Calculated properties

According to HSE06, KAgTl2O2 (space group Cm, no. 8) (with the lattice vectors of KNaTl2O2) has a theoretical electronic band gap of 1.26 eV.

At the HSE06 level, MgScPt (space group I4mm, no. 107) shows a theoretical electronic band gap of 0.00 eV.

According to r²SCAN0, InAl4Sb5 (space group I-4, no. 82) has a theoretical electronic band gap of 2.50 eV.

At the HSE06 level, SnH4 (space group C2/c, no. 15) (at a pressure of 8 GPa) shows a theoretical electronic band gap of 3.71 eV.

According to HSE06, K6Hg3O (space group C2/m, no. 12) (at a pressure of 3 GPa) (remark: doubtful: it relaxed to a cell whose proportions differ from the given one's by over 8%) has a theoretical electronic band gap of 0.00 eV.

According to LDA, alpha-cristobalite SiO2 (-1% isotropic strain within the (100) plane) has a theoretical electronic band gap of 5.82 eV. Experiment gives unstrained SiO2 (amorphous, fused silica) a band gap of 9.0 eV (298 K).

According to rVV10, MgHf4InN2 (space group P-6m2) has a theoretical electronic band gap of 0.00 eV.

According to HSE06, HgZnPb2Bi4 (space group I-4, no. 82) (with the lattice vectors of HgZnSn2Bi4) has a theoretical electronic band gap of 0.00 eV.

At the HSE06 level, MnNi3S4 (space group P-43m, no. 215) (-0.75% isotropic strain within the (110) plane) shows a theoretical electronic band gap of 0.00 eV.

According to LDA, ZrV2C2 (space group Immm, no. 71) has a theoretical electronic band gap of 0.00 eV.

According to r2SCAN, CdGaSbTe (space group R3m, no. 160) (+0.75% isotropic strain within the (0001) plane) has a theoretical electronic band gap of 0.19 eV.

According to DD-RSH-CAM, Ga2Al3P2Sb3 (space group R3m, no. 160) (at a pressure of 6 GPa) has a theoretical electronic band gap of 0.93 eV.